First-principles data

Task: estimate the GGA-PBE result for Ta₂TiCrO₈ (Imm2, no. 44).
Answer: formation energy -2.69 eV per atom

Task: estimate the GGA-PBEsol result for CrFePtPd (Pmm2, no. 25) (+1.12% shear strain between [001] and [010]).
Answer: magnetic moment 0.00 μB per atom

Q: What does GGA-PBEsol give for ThOs2Si2 (I4/mmm)?
A: The lowest optical phonon at the zone centre (negative if imaginary) is 97.01 cm⁻¹.

Task: estimate the PBE+U result for LiRu₄Co₃O₁₂ (Im3̄, no. 204).
Answer: magnetic moment 0.01 μB per atom

Task: estimate the GGA-PBEsol result for HfZr₂NbO₈ (Pmm2, no. 25).
Answer: volume 10.8 Å³ per atom

Task: estimate the HSE06@PBE result for Ge₂SnN₄ (Pm, no. 6).
Answer: calculated band gap 2.42 eV

Task: estimate the MS2 result for NaLiFe₂As₂ (P4mm, no. 99) (remark: doubtful: it includes the strain energy of another functional's geometry).
Answer: formation energy -0.29 eV per atom

Task: estimate the r²SCAN result for Sn₂Si₄C₅Ge (P3m1, no. 156) (+3.6% biaxial strain in the (10-10) plane, other dimensions held).
Answer: density of states within about 0.4 eV of the Fermi level 0.117 states/eV per atom, energy relative to the unstrained cell 40.19 meV/atom and mean in-plane stress, positive in tension 12.08 GPa

Task: estimate the revPBE result for RuSi (ruthenium monosilicide) (F4̄3m, no. 216) (remark: doubtful: the cell is unstable against strain in DFT).
Answer: shear modulus (Hill average) 6.44 GPa and Young's modulus (Hill average) 19.01 GPa

Q: What does GGA-PBEsol give for CrF₃ (chromium(III) fluoride) (R3̄c, no. 167) (+3.6% biaxial strain in the (0001) plane)?
A: The strain normal to the (0001) plane is -2.212 %.

Q: What does GGA-PBEsol give for ZnSiPAs (P3m1, no. 156)?
A: The elastic constant C44 is 29.96 GPa.

Q: What does rev-vdW-DF2 give for ZrMoTe₄ (P6̄m2, no. 187)?
A: The density is 6.948 g/cm³, the mean distance to the nearest neighbour is 2.827 Å, the lattice constant a is 3.714 Å, the lattice constant c is 13.96 Å and the mean distance from the Te site to its 3 nearest neighbours is 2.827 Å.

Q: What does GGA-PBE give for AlSb (aluminum antimonide) (Cmcm, no. 63) (remark: doubtful: it includes the strain energy of another functional's geometry)?
A: The energy relative to the zinc blende structure is 198.7 meV/atom.

Task: estimate the PET-OMat-S (machine-learned potential) result for Ag₃Cu₃Pb₂ (Pmm2, no. 25).
Answer: volume 18.8 Å³ per atom

Q: What does GGA-PBE give for Pb₂HfSnO₆ (Pmm2, no. 25)?
A: The density is 9.321 g/cm³, the mean distance to the nearest neighbour is 2.153 Å, the lattice constant a is 4.148 Å, the lattice constant b is 8.244 Å, the lattice constant c is 4.207 Å and the mean distance from the Hf site to its 5 nearest neighbours is 2.068 Å.

Q: What does PBEsol+D3(BJ) give for B1 strontium sulfide (+3% uniaxial strain along [001], other dimensions held)?
A: The calculated smallest direct gap is 2.711 eV.
Experimentally, unstrained SrS (NaCl structure, Fm-3m) has a smallest direct gap of 4.83 eV (2 K, at X).